Calculated properties

TaVRu2 in P4/mmm / DFT (r2SCAN) / magnetization M: 0.0 μB/atom
Ce2TeF4 in R-3m / r2SCAN+U / abs(m_spin) on Ce (SOC): 0.94 μ_B
Hf2ZrNiIr2Al3 in Amm2 / DFT (r2SCAN) / heat of formation: -0.9 eV/atom
FePd6Sn in P4/mmm / DFT (r2SCAN) / avg. Bader vol. (Fe): 10.9 Å³ / avg. Bader vol. (Pd): 15.9 Å³ / avg. Bader vol. (Sn): 15.4 Å³
NiAuAs4 in P21/c / DFT (r2SCAN) / intensity reflection coefficient at 450 nm: 62 % / intensity reflection coefficient at 550 nm: 60 % / intensity reflection coefficient at 633 nm: 58 % / intensity reflection coefficient at 650 nm: 58 %
KMo2SbO8 in P-1 / r2SCAN+SOC / VB spin splitting: 0.00 meV / VB spin-splitting coefficient α: 0.00 eV Å / spin splitting of the conduction band: 0.00 meV / SOC-induced spin-splitting parameter α (conduction band): 0.00 eV Å
Y2SiS5 in P21/c / hybrid DFT (HSE06) / calculated lowest direct bandgap: 3.46 eV / calculated band gap in the presence of spin-orbit coupling: 3.32 eV
LiPa2O5 in C2/c / DFT (r2SCAN) / shortest Li–O distance: 1.99 angstrom / shortest Pa–O distance: 2.20 angstrom